Calculated properties

[HSE06+D3(BJ)] Hf2TiTe6 (R-3), sheet, 1 layer (remark: doubtful: it includes the strain energy of another functional's geometry): heat of formation = -0.7 eV/atom
[AM05] Rb₄PtAs₂ (No. 166) (remark: doubtful: it includes the strain energy of another functional's geometry): heat of formation = -0.4 eV/atom
[optPBE-vdW] Fr₂NaFeCl₆ (No. 225) (remark: doubtful: it includes the strain energy of another functional's geometry): heat of formation = -1.7 eV/atom
[SCAN] orthorhombic perovskite YGaO₃ (remark: doubtful: it includes the strain energy of another functional's geometry): heat of formation = -3.1 eV/atom
[DFT (r2SCAN)] PtNi₂B (No. 63): heat of formation = -0.2 eV/atom
[optPBE-vdW] BaPtZn (No. 194) (remark: doubtful: it includes the strain energy of another functional's geometry): heat of formation = -0.8 eV/atom
[DFT (LDA)] ordered Cs₀.₂₅Rb₀.₇₅MgP (No. 107) (remark: doubtful: it includes the strain energy of another functional's geometry): heat of formation = -0.7 eV/atom
[hybrid DFT (HSE06)] ordered In₀.₂Al₀.₈As₀.₄Sb₀.₆ (No. 8): heat of formation = -0.4 eV/atom
[PBEsol+D3(BJ)] Cs₂Zn₂STe₂ (No. 12) (remark: doubtful: it includes the strain energy of another functional's geometry): heat of formation = -0.8 eV/atom
[DFT (r2SCAN)] Ba3Mg4La (P4/mmm): heat of formation = -0.1 eV/atom
[DFT (PBEsol)] Sb₄SiS₈ (No. 216): heat of formation = -0.3 eV/atom
[DFT (r2SCAN)] BaNi₂Ga₂ (No. 139): heat of formation = -0.2 eV/atom
[MACE-MPA-0 (machine-learned potential)] Ta₂W₅ (No. 166): heat of formation = -0.1 eV/atom
[r2SCAN+rVV10] Cu₃PS₄ (No. 31) (remark: doubtful: it includes the strain energy of another functional's geometry): heat of formation = -0.4 eV/atom
[SevenNet-0 (machine-learned potential)] Ba₂GeO₄ (No. 40): heat of formation = -2.5 eV/atom
[DFT (PBEsol)] Ti₃Co (No. 44): heat of formation = -0.2 eV/atom